Computed values

A random alloy of Zn0.125Mg0.875Al2O4 (Fd-3m, cubic) was studied in r²SCAN, where its formation enthalpy equals -3.21 eV/atom.
Within r²SCAN, Hf2Al4C5 (R-3m, rhombohedral) is found to have a formation enthalpy of -0.53 eV/atom.